O impurity at the (101̄1) symmetric tilt boundary with [12̄10] tilt axis in hexagonal close-packed Ti, one solute atom per 0.78 nm² by r²SCAN (remark: this method missed its lab check) → solute trapping energy at the most stable trap site relative to an interstitial site in bulk Ti, negative if trapped -0.05 eV